Crystal; Symmetry; Case; Method; Formation energy per atom [eV atom⁻¹]; experiment
Fe5Ir3; Im-3m; -; PBE; 0.00; -
CsPdF4; Imma; -; r²SCAN; -2.09; -
MgAg3Al2; P-3m1; no spin; r²SCAN; -0.08; -
AgP2; P2_1/c; -; r²SCAN; -0.05; formation enthalpy -0.159 eV/atom (298 K)
Mo2FeB2; Immm; -; r²SCAN; -0.41; -
VOF2; P4mm; -; r2SCAN+rVV10; -2.99; -
Ta4Ni5Si3; Amm2; -; PBE; -0.55; -
NaCu4TeSe3; P-6m2; -; r²SCAN; -0.31; -
LiFeCl4; Fdd2; -; r2SCAN+U; -1.34; -
Zr3Ni7B2; R-3m; -; r²SCAN; -0.46; -
LiLuI4; P2/c; -; r²SCAN; -1.46; -
Lu2CoIrO6; P21/c; -; r2SCAN+U; -2.49; -
Mg3MnC; P3m1; -; r²SCAN; 0.09; -
NbMo2Te5I; R3m; -; r2SCAN+rVV10; -0.38; -
Li3Mg3Cu2; I-4m2; -; r²SCAN; -0.01; -
EuIr4Al; Cmmm; -; r²SCAN; -0.40; -